Crystal; Symmetry; Case; Method; Remark; Result
FrMnBi; P4/nmm; -; SOGGA; -; effective mass of electrons 0.09 m_e
Sn7Pb7Si2; P3m1; -; MS1; doubtful: it includes the strain energy of another functional's geometry; ΔH_f 0.22 eV per atom
Ti3Cu4; I4/mmm; uniaxial ε_[001] = -2.4%, ε_⊥ = 0; SevenNet-l3i5 (machine-learned potential); -; "strain energy per atom 6.305 meV/atom; axial stress under uniaxial loading (tensile positive) -6.249 GPa"
VZnCd2Pb3; C2/m; -; hybrid DFT (HSE06); not the ground state; theoretical E_gap 0.00 eV
TaSi4C5; P3m1; -; PET-MAD-S 1.6 (machine-learned potential); -; lowest zone-centre optic mode frequency (negative when imaginary) 95.06 cm⁻¹
TaV3B4; P-1; -; BEEF-vdW; doubtful: it includes the strain energy of another functional's geometry; E − E(Cm ordering) 2.088 meV/atom
SiN2; Pa-3; -; optB86b-vdW; doubtful; m_h* (harmonic average over directions) 0.722 m_e
UV2O6; C2/m; -; DFT (r2SCAN); doubtful; "density of states within about 0.2 eV of the Fermi energy 0.222 states/eV per atom; degree of spin polarisation around E_F 100 %"
Ti3Mo4; I4/mmm; -; hybrid DFT (HSE06); -; K_0 187 GPa
PbNiC2O6; R-3m; P = 2.5 GPa; MACE-MPA-0 (machine-learned potential); -; volume 11.5 A^3/atom
Ba6Ni5O15; R32; (10-10) in-plane biaxial strain of +2%; PBEsol+DMFT; -; "maximum PM-phase persistent d-shell moment 1.934 μ_B; largest equal-time local magnetic moment of any d shell 1.958 μ_B"
AuZn2; Immm; at the lattice parameters of AuAg2; DFT-PBEsol; -; theoretical E_gap 0.00 eV